Computed values

Calculations on Dy2CdS4 in Fd-3m with the study of doping limits (r2SCAN, against HSE06's band edges) yield an n-type dopability limit below the conduction-band minimum (CBM) of -0.80 eV and a p-type doping limit relative to the valence band maximum of 0.61 eV.
Calculations on rhombohedral Al₈C₇Ti in No. 166 with HSE06 yield an atomic volume of 11 Å3/atom.
With r2SCAN+U, we obtain for triclinic F₂₄FeTi₇ in No. 2 a maximum magnetic moment on an individual atom of 3.48 μ_B, a volume magnetization μ0M of 0.26 T and a lowest energy among non-FM spin configurations, referenced to FM of 2 meV per magnetic atom.
Calculations on Tm2ZnS4 in Pnma with r2SCAN yield a bulk elastic modulus of 75 GPa.
With r2SCAN, we obtain for sulvanite copper niobium sulfide a crystal density of 4.15 g/cm3, a ΔE vs. competing phases of -60 meV per atom and a cohesive energy of the solid of 4.45 eV atom⁻¹.
Calculations on tetragonal Bi₁₆O₂₅ in No. 121 with HSE06 yield a calculated band gap including spin-orbit coupling of 0.56 eV.
Calculations on the (312) cubic GaMnV₆ surface in No. 200 with r2SCAN yield an E_vac − EF of 3.9 eV.
Calculations on the neutral Ni vacancy in tetragonal AlCoNi₆ in No. 123 (μ_Ni at the Ni-rich limit) with r2SCAN yield an energy of formation of 1.6 eV.
Calculations on monoclinic BaLaTe₄ in No. 12 with r2SCAN yield an atomic volume of 37 Å3/atom.
Calculations on the (110) surface of LaGd3Ta12O36 in Cm with r2SCAN (remark: may be polar) yield a surface energy of 1.6 J/m².
With r2SCAN, we obtain for triclinic F₄₈Pb₇Rb₂₄Sn in No. 1 (spin-unpolarized) a ΔEf of -2.7 eV atom⁻¹.
With the study of adsorption in HSE06+D4 (starting from r2SCAN's structures), we obtain for the (0001) trigonal In₂O₉Sc₄ surface in No. 165 (slab: large) a ΔE_F* (HSE06+D4) of 0.945 eV.
With r2SCAN, we obtain for orthorhombic Ge₇Mn₂Th₃ in No. 65 a ΔEf of -0.5 eV atom⁻¹.
With r2SCAN, we obtain for cubic HfSb in No. 198 a crystal density of 11.29 g/cm3, a ΔE vs. competing phases of 12 meV per atom, a cohesive energy of the solid of 5.07 eV atom⁻¹ and a Fermi-level density of states of 0.40 per eV per atom.
Calculations on monoclinic As₈F₄₈N₈S₁₅Te in No. 8 with rev-vdW-DF2 yield a magnetic moment per atom of 0.0 Bohr magnetons per atom.
With r2SCAN+rVV10, we obtain for orthorhombic LuSc₂ in No. 63 a ΔEf of 0.0 eV atom⁻¹.
With r2SCAN, we obtain for orthorhombic GeIn₂MgN₄ in No. 31 a splitting between the lowest and next conduction bands at the conduction band minimum of 2.78 eV, a smallest energy separation to the next band among states near the valence band maximum of 0.00 eV, a mh* along the lightest direction of 1.39 m_e, a highest hole effective mass in any crystal direction of 2.29 m_e, an energy separation between the VBM and the opposite-spin valence band edge of 0.00 eV and a separation ΔE between the top valence band and the next lower band at the hole band edge of 0.06 eV.
Calculations on tetragonal Ag₂GeMnTe₄ in No. 121 with r2SCAN yield a bulk elastic modulus of 43 GPa.
Calculations on triclinic Ge₆Sb₇Te₁₆ in No. 1 (spin-unpolarized) with r2SCAN+rVV10 yield a crystal density of 6.09 g/cm3, a cohesive energy of the solid of 2.93 eV atom⁻¹ and a Fermi-level density of states of 0.18 per eV per atom.
With PBEsol, we obtain for orthorhombic As₂MgNi₅ in No. 71 a rigidity modulus of 48 GPa and a Young's modulus E of 130 GPa.
With band alignment (HSE06, as a correction to r2SCAN+U), we obtain for the (100) surface of Ni2GeO4 in Fd-3m (remark: about 0.9 eV more on a face of like energy) a barrier height for electron injection from GaAs (HSE06) of -0.41 eV and a limiting band-offset barrier for carriers from GaAs at the most stable face (HSE06) of -0.41 eV.
With r2SCAN, we obtain for tetragonal NiO₄Sb in No. 109 an atomic volume of 10 Å3/atom.
Calculations on tetragonal B₄Co₄N₃Y₃ in No. 139 with r2SCAN yield a bulk elastic modulus of 215 GPa.
Calculations on the (170) orthorhombic Ga₂NiY surface in No. 63 (spin-unpolarized) with r2SCAN yield an E_vac − EF of 3.3 eV.
With r2SCAN+rVV10, we obtain for triclinic As₄Se₈Si in No. 1 a crystal density of 4.68 g/cm3, a ΔE vs. competing phases of 53 meV per atom and a cohesive energy of the solid of 3.14 eV atom⁻¹.
With HSE06, as a correction to r2SCAN+rVV10, we obtain for the (0001) trigonal MoSeTe surface in No. 164 an IP (HSE06) of 5.09 eV and a HSE06 electron affinity of 4.43 eV.
With r2SCAN, we obtain for rhombohedral lanthanum oxyfluoride a magnetic moment per atom of 0.0 Bohr magnetons per atom.
With rev-vdW-DF2, we obtain for orthorhombic GaInS₃ in No. 36 an atomic volume of 23 Å3/atom.
Calculations on monoclinic BiKP₂S₆ in No. 4 with r2SCAN yield a rigidity modulus of 9 GPa and a Young's modulus E of 23 GPa.
With derived from HSE06, and from the study of doping limits (r2SCAN, against HSE06's band edges), we obtain for orthorhombic Nb₂O₄Sr in No. 57 an energy span from the hole-doping limit to the electron-doping limit of 3.38 eV.
Calculations on Bi6FeNb3O18 in P1 with r2SCAN yield a crystal density of 8.13 g/cm3, a ΔE vs. competing phases of 1 meV per atom and a cohesive energy of the solid of 5.15 eV atom⁻¹.
Experimentally, Ce4S12Si3 (R3c) has a band gap of 2.38 eV (trigonal). With HSE06, we obtain for rhombohedral Ce₄S₁₂Si₃ in No. 161 a calculated Eg (direct) of 3.00 eV.